We ran GW (G0W0@r²SCAN) on Li₈GeO₆ [P6₃cm] (start: r²SCAN) and found that its theoretical band gap is 7.1 eV.